{"formula": "GeSi14C", "sg": "P3m1", "case": "[11-20] axis strained uniaxially by +0.8%", "xc": "GGA-PBEsol", "a [Å]": 3.749, "lattice constant c [Å]": 24.88, "density ρ [g cm⁻³]": 2.607, "avg. NN distance rNN [Å]": 2.267, "shortest Si nearest-neighbour distance [Å]": 1.927, "maximum distance from Si to its first-shell neighbors [Å]": 2.396}
{"formula": "TaN (tantalum mononitride)", "sg": "P6_3/mmc", "case": "using the MoN cell parameters", "xc": "PET-OMat-S (machine-learned potential)", "C44 [GPa]": 285.6}
{"formula": "AgCuHgI4", "sg": "P222", "case": "(100) in-plane biaxial strain of +1.6%", "xc": "GGA-PBE", "remark": "without LO-TO splitting", "highest phonon wavenumber at q = 0 (without LO–TO splitting) [cm^-1]": 130}
{"formula": "InCuO", "sg": "C2/c", "case": "at p = 5 GPa", "xc": "r²SCAN", "maximum distance from O to its first-shell neighbors [Å]": 1.825, "(V − V0)/V0 [%]": -8.971}
{"formula": "WMoO6", "sg": "P4/mmm", "xc": "GGA-PBE", "volume per atom [Å^3/atom]": 14.1}
{"formula": "PbAsO3", "sg": "Fm-3m", "case": "on the lattice of PbSbO3", "xc": "GGA-PBEsol", "avg. NN distance rNN [Å]": 2.181, "mean As-site bond distance (CN = 6) [Å]": 2.089}
{"formula": "TiReS2Se2", "sg": "P3m1", "xc": "rVV10", "remark": "doubtful", "near-Fermi-level density of states (DOS, window half-width ≈ 0.4 eV) [states/eV per atom]": 0.579, "spin polarization near EF [%]": 8.76}
{"formula": "PdNi7Si8", "sg": "Pm", "case": "(010) in-plane biaxial strain of -1%", "xc": "GGA-PBE", "maximum distance from Si to its first-shell neighbors [Å]": 2.797, "perpendicular strain ε⊥ along the (010) normal [%]": 1.447}